{"compound": "(101) surface of α-cristobalite SiO2 with 4.9 chlorine atoms per square nanometer", "system": "etch step (*O)3SiCl + HF(g) + HF(g) → (*O)2SiClF + *OH + HF(g) (HF breaking the Si-O back bond, with a second HF as the proton's relay), simulation box with 1.63 nm² in-plane area", "method": "r²SCAN+rVV10", "newly formed Si–F bond distance in the product state [Å]": 1.59, "newly formed O–H bond distance in the product state [Å]": 0.96}